{"formula": "HgCd₂PoTe₂", "sg": "P3m1", "case": "start: HSE06", "xc": "G0W0@HSE06 with spin-orbit coupling", "margin of the class by G0W0 [eV]": 0.15}